Simulation summary

[HSE06 hybrid DFT] Al4HfTi2 (space group I4/mmm, #139), In_Al center, 1 of 16 replaced: substitution energy = 0.7 eV
[DFT-LDA] alpha-Ga2O3 (space group R-3c), Pt substituting for Ga, 1 in 16: total magnetic moment per cell = 0.926 μ_B, maximum spin magnetic moment on a single atom = 0.529 μ_B
[DFT-LDA] Pb4SnSe4Te (space group Cm), (010) surface, 8.7 Å film: valence band maximum below the vacuum level = 4.7 eV
[r2SCAN meta-GGA] Mg3CdGe2 (space group Pn-3m): calculated density = 4.188 g cm⁻³, ⟨d_NN⟩ = 2.771 Å, unit-cell edge length a = 6.400 Å, mean interatomic distance between magnesium and its 4 nearest neighbouring atoms = 2.771 Å, mean interatomic distance between cadmium and its 4 nearest neighbouring atoms = 2.771 Å
[r2SCAN+rVV10] FeGa3 (space group P42/mnm, #136), Au_Ga center (2-fold site), with 4.17% gold (remark: doubtful): total magnetic moment per cell = 1.999 μ_B, maximum spin magnetic moment on a single atom = 1.395 μ_B
[mBEEF] CHfNbSn(11-20) surface (space group P63mc, #186), 8.1 Å thick (remark: doubtful: it includes the strain energy of another functional's geometry): specific surface energy = 1.9 J/m2
[DFT (PBEsol)] Hf3GaC (space group Cmcm), neutral Hf interstitial, 30-atom cell: DOS within ~0.4 eV of E_F = 0.517 states/eV per atom
[DFT (PBEsol)] Ca3Pt4Si2 (space group C2/m, #12): volume = 19 Å3/atom
[r2SCAN meta-GGA] AgIrSc2 (space group P4/mmm, #123), Co_Ir center, 1 of 8 replaced: substitution energy = 2.1 eV
[PET-OMat-S (machine-learned potential)] Co5IrPd6 (space group Cm), close pair: pair association energy (negative favors association) = -0.027 eV
[HSE06 hybrid DFT] As2SSc3 (space group Immm, #71): DOS within ~0.2 eV of E_F = 0.238 states/eV per atom
[r2SCAN+SOC] In2N4ScY (space group P4mm, #99) (remark: doubtful: it includes the strain energy of another functional's geometry): enthalpy of formation = -1.0 eV per atom
[HSE06 hybrid DFT] Ca6OSi2 (space group P21/c, #14), Ti_Ca center (site 1 of 3), 1 of 24 replaced: substitution energy = 1.2 eV
[HSE06 hybrid DFT] BaIr2Sn2 (space group Cmme, #67), Ge_Sn center (4-fold site), 1 of 12 replaced: substitution energy = 0.0 eV
[DFT (PBEsol)] YTiF6 (space group Fm-3m), (001) surface, 4.1 Å film: DOS within ~0.2 eV of E_F = 0.584 states/eV per atom, spin polarization around the Fermi energy = 99.87 %, maximum spin magnetic moment on a single atom = 0.533 μ_B
[r2SCAN meta-GGA] Bi2O6Sr (space group P-31m, #162), Zn_Bi center, 1 of 6 replaced: total magnetic moment per cell = 3 μ_B, maximum spin magnetic moment on a single atom = 0.379 μ_B